Calculated properties

r2SCAN+rVV10 run on α-cristobalite SiO2(101) surface with 4.9 single silanol groups per nm², band of the Zn-O stretch of O bonded to Hf and Zn (the higher in wavenumber of 2 such; one mode per cell) at the reacting site after the step Hf-O-H* + ZnEt2 → Hf-O-ZnEt* + C2H6 (earlier: HfCl4 binds at O-H and loses Cl as HCl, then H2O replaces the grafted group's Cl with OH, releasing HCl (three times)), 1.6 nm² cell (remark: not checked against measurements; the product may have lower forms; less sure, as it couples to atoms that were held) finished: I_IR per cell (E ⊥ surface) = 14 km/mol
r²SCAN run on Sb on Ti's site in amorphous Ti35Al15N50, mean over sites (remark: a learned potential made the glass) finished: Sb Bader charge = 0.46 e, Bader volume of Sb = 22.0 Å3, on-site magnetic moment of Sb = 0 μ_B, d_min(Sb–X), X = any neighbouring atom = 2.09 Å